Computed values

We ran HSE06+D3 on Li2SnSiS4 (I-42m) and found that its formation energy is -1.03 eV per atom.
We ran HSE06 on Na2Mo2O5(SeO3)2 (C2/c) and found that its formation energy is -1.56 eV per atom.